Calculated properties

* α-cristobalite SiO2(101) with 4.9 single Si-OH groups per nm², reaction O-Zr(NMe2)3* + O3 → O-Zr(NMe2)2(NMeCH2-OOOH)* (oxidant's insertion; following O-H* + Zr(NMe2)4 → O-Zr(NMe2)3* + HNMe2; the grafted Zr is bonded to one O and one OH of the surface), 1.63 nm² simulation cell: r2SCAN+rVV10 (remark: an electron probably moves on adsorption; its electronic state is in doubt; other bonds change too; the starting surface has a lower form; the surface has already gained unpaired spins) zero-point energy correction to the activation energy from the adsorbed state -0.15 eV
* fluorine-passivated α-Al2O3(0001) with 10.2 fluorine atoms per nm², ligand transfer F* + SiCl3(CH3) → Cl* + SiFCl2(CH3), which hands Cl to a top Al atom (originally bonded to 2 O and 2 F), in-plane supercell area: 1.37 nm2: r2SCAN+rVV10 (remark: the starting site has a lower form) zero-point correction to the activation barrier from the adsorbed state -0.01 eV, zero-point contribution to the energy of the transition state above the separated reactants 0.01 eV, ZPVE correction to the adsorption energy before reaction 0.02 eV, ZPE(separated products) − ZPE(separated reactants) 0.00 eV
* hydroxylated rutile SnO2(110) with 4.7 terminal OH and 4.7 μ-OH per nm², reaction OH* + HCOOH → O2CH* + H2O (surface group's replacement), 1.29 nm² simulation cell: r2SCAN+rVV10 (remark: sensitive to the slab's thickness) zero-point energy correction to the activation energy from the adsorbed state -0.02 eV, zero-point vibrational contribution to the energy of the activated complex, relative to the separated reactants -0.01 eV, change in zero-point energy on adsorption, before reaction 0.01 eV, ZPE contribution to the overall reaction energy, with reactants and products both at infinite separation -0.09 eV
* Ge(111):H (1 H per top Ge), etch step (*Ge)GeCl3 + HF(g) + H2O(g) → *GeH + GeCl3F(g) + H2O(g) (HF breaking the last Ge-Ge back bond, with H2O as the proton's relay), lateral cell size: 1.25 nm²: r2SCAN+rVV10 ZPE correction to the activation energy from the adsorbed state -0.14 eV, zero-point energy difference, transition state minus isolated reactants 0.01 eV, ZPVE correction to ΔE_coads of the two molecules in the pre-reaction state 0.16 eV, zero-point vibrational energy (ZPVE) correction to the reaction energy, with reactants and products at infinite separation 0.00 eV
* Si(111)(2×2) surface reconstructed with adatoms and rest atoms, no adsorbates, etch step CH3Cl(g) → CH3 (on 1 Si) + Cl (on 1 Si) (CH3Cl breaking its C-Cl bond), in-plane supercell area: 1.54 nm2: r2SCAN+rVV10 zero-point correction to the activation barrier from the adsorbed state -0.02 eV, zero-point contribution to the energy of the transition state above the separated reactants 0.00 eV, ZPVE correction to the adsorption energy before reaction 0.02 eV, difference in zero-point vibrational energy between the product and the separated reactants 0.01 eV
* H-covered Si(001)-2×1 with rebonded SB steps, reaction H* + H* → H2(g) (recombinative desorption) at the two atoms of the upper terrace's last dimer (Si-H and Ge-H), 4.73 nm² cell: r2SCAN+rVV10 zero-point energy correction to the activation energy -0.10 eV, zero-point energy correction to the reaction energy to the separated products -0.15 eV